Computed values

## an N vacancy with added H near the interface of Si3N4 on Si(001), 2.1 Å into the amorphous Si3N4 from interface 1
r2SCAN results
remark: one site in one model; the defect moves or rebonds away from this site; this method missed its lab check
Si-H bond length (charge state 0): 1.474 Å
harmonic Si-H stretch wavenumber (charge state 0): 2250 cm-1
anharmonic Si-H stretch wavenumber (charge state 0): 2181 cm-1
harmonic Si-D stretch wavenumber (charge state 0): 1619 cm-1
anharmonic Si-D stretch wavenumber (charge state 0): 1583 cm-1